Computed values

Crystal, Symmetry, System, Theory, Remark, Result
ZnSe (zinc selenide), "F-43m, No. 216", "F_Se at the (111) intrinsic stacking fault, q = +1", PBEsol on r2SCAN geometries, not checked against measurements, "dopant segregation energy at the site closest to the fault plane, taken from the side of the polar fault with the lower dopant energy, negative values meaning segregation is favored -0.012 eV; dopant segregation energy at the most favorable site near the fault, taken from the side of the polar fault with the lower dopant energy, negative values meaning segregation is favored -0.022 eV"
In2O3 with an amorphous structure, -, "O atom (bonded to 4 In; 2.83 Å from the defect) at an O vacancy (charge +2; the missing O was bonded to 4 In; nearest metals In at 2.1 Å, In at 2.2 Å, In at 2.9 Å, In at 3.0 Å and In at 3.9 Å)", HSE06 on r2SCAN geometries, such values missed their lab check; a learned potential made the glass, ¹⁷O NMR quadrupolar coupling parameter C_Q -2.71 MHz
(2×1)-reconstructed Si0.5Ge0.5(100) surface with each dimer atom terminated by one hydrogen atom, -, "etch step (*Ge)2SiH2 → the surface without it + SiH2(g) (SiH2 leaving; once the site has reacted with 1 H2), at the Si atom initially bonded to two H (1.49, 1.49 Å) and two Ge (2.38, 2.38 Å), 2.38 Å bond cleaved, 1.22 nm² surface cell", r2SCAN+rVV10, "its k-points omit Γ, so the gap may be too wide; one random arrangement of the alloy", "highest occupied level of the slab relative to the vacuum level before reaction -5.06 eV; vacuum-aligned LUMO level of the starting slab -3.34 eV; highest occupied orbital energy ε_HOMO of the slab relative to E_vac (post-step, any volatile product removed) -5.17 eV; slab LUMO energy vs. vacuum after reaction, with any gas-phase product removed -4.45 eV"
amorphous indium gallium zinc oxide with an atomic ratio of In:Ga:Zn = 1:1:2, -, "Zn atom (bonded to 4 O; 3.55 Å from the defect) at an O vacancy holding one H (charge -1; as H on metal; the missing O was bonded to 2 In and 2 Zn; nearest metals In at 1.7 Å, Zn at 1.9 Å, Zn at 2.0 Å, Zn at 2.6 Å and Zn at 3.3 Å)", LAK on r2SCAN geometries, "such values missed their lab check; a learned potential made the glass; it may ionize in a larger cell; metals trap two of the electrons, and in HSE06 such forms are almost never as stable as charge +1; includes a lasting rearrangement of the glass", ⁶⁷Zn C_Q 12.8 MHz
neutral H atom interacting with a neutral Y atom in vacuum, -, "state: lowest found, energy reference: free atoms", scalar-relativistic CCSD(T), not checked against measurements, pair potential V(r) at r = 0.25 Å 516.1 eV; pair potential V(r) at r = 0.3 Å 355.7 eV; pair potential V(r) at r = 0.35 Å 257.9 eV; pair potential V(r) at r = 0.4 Å 192.3 eV; pair potential V(r) at r = 0.45 Å 145.1 eV; pair potential V(r) at r = 0.5 Å 110.3 eV
amorphous SiO2 surface at a coverage of 4.1 OH per nm², -, "Si atom (in a molecule with no bond to the surface; bonded to 3 O and C) of intact adsorbed SiPh(OMe)3, adsorbed at a surface density of 0.69 × 10¹⁴ per cm²", r2SCAN+rVV10, "one small patch, and a learned potential made the glass; the surface is metastable, as it has a lower form", minimum bond distance r_min(Si–O) 1.62 Å; largest bonded Si–O distance 1.65 Å; d(Si–C) 1.83 Å; z coordinate relative to the highest non-hydrogen atom of the slab without adsorbate 1.0 Å
gaseous SiCl2(NH2)2, -, name: diaminodichlorosilane, B2GP-PLYP-D3(BJ)//ωB97X-D3(BJ), not checked against measurements, IE_v 10.29 eV; adiabatic ionisation energy 9.39 eV
t-zirconia, -, Rh_{Zr}, DFT-r2SCAN, this charge state isn't settled, "Q_Bader(Rh), q = +7 2.11 e; Q_Bader(Rh), q = +6 2.00 e"
the reaction HN(CH3)2* → N(CH3)2* + H* on Si/Ti-terminated C54-TiSi2(131) (axes a < b < c), -, -, rev-vdW-DF2, this method missed its lab check, transition-state energy relative to the adsorbed reactant 0.91 eV; ETS − E(gas-phase reactant) -0.78 eV
amorphous Ga-Zn-O with Ga:Zn = 1:1, -, "O atom (neighbours Ga at 1.85 Å (which has 3 O), Zn at 1.88 Å (3 O), Zn at 1.92 Å (4 O); 3.3 Å from the defect) at an O vacancy (charge +1; the missing O was bonded to 3 Ga; nearest metals Ga at 1.9 Å, Ga at 2.3 Å, Zn at 2.8 Å, Ga at 3.0 Å and Zn at 3.4 Å)", DFT-r2SCAN, not checked against measurements; a learned potential made the glass; this form is never the stable one in HSE06, A_iso(¹⁷O) -61.1 MHz; ¹⁷O hyperfine principal value (smallest in magnitude) -50.5 MHz; ¹⁷O hyperfine coupling Ayy (intermediate-magnitude principal value) -50.7 MHz; ¹⁷O HFC tensor principal value of greatest magnitude -82.2 MHz
the gas-phase dissociative electron attachment e⁻ + SiMe2(NHSiMe3) → SiMe2 + NHSiMe3⁻, -, -, ωB97M-V//ωB97X-D3(BJ), not checked against measurements, thermochemical threshold at 0 K 1.81 eV
Ga2O3 with an amorphous structure, -, "Ga atom (with a share of the trapped electrons; neighbours O at 1.88, 1.88 and 1.94 Å; nearest metal Ga at 2.46 Å; 1.31 Å from the defect) at an O vacancy holding one H (charge -1; as H on metal; the missing O was bonded to 3 Ga; nearest metals Ga at 1.3 Å, Ga at 1.8 Å, Ga at 2.5 Å, Ga at 3.0 Å and Ga at 3.1 Å)", r2SCAN ΔSCF, "not checked against measurements; a learned potential made the glass; metals trap two of the electrons, and in HSE06 such forms are almost never as stable as charge +1; without the cell's charged background, about 0.2 eV higher per unit of positive charge", "Ga 2p chemical shift in binding energy, referenced to the average of all Ga sites in the defect-free film -0.12 eV"